## GaMoO4 [I41md]
r2SCAN+U results
mean linear CTE at room temperature (r2SCAN+U, full QHA): 4.8 10⁻⁶/K
r²SCAN+U fraction of the positive part of CTE(300 K) compensated by modes with γi < 0: 0.00 %